Ga1 Mg2 N4 Ta1 (space group Pmn2_1, No. 31) was studied in r²SCAN, where its rms displacement along one axis at 0 K (Mg) equals 0.050 Å, its rms displacement along one axis at 0 K (Ga) equals 0.037 Å, its rms displacement along one axis at 0 K (Ta) equals 0.027 Å and its rms displacement along one axis at 0 K (N) equals 0.051 Å. Within r²SCAN, Al2 O6 Se1 (space group Pnnm, No. 58) (evaluated at temperature T = 600 K) is found to have a frequency below which heat is carried in 100 nm grains (50%) of 147 cm-1 and a frequency below which heat is carried in 100 nm grains (90%) of 384 cm-1. In1 O2 W1 (space group C2/m, No. 12) was studied in r2SCAN+U, where its mean on site force constant (In) equals 70 N/m, its mean on site force constant (W) equals 357 N/m and its mean on site force constant (O) equals 168 N/m. Within r²SCAN, Ba1 Mg1 O2 (space group P3_121, No. 152) is found to have a highest polar longitudinal frequency of 669 cm-1.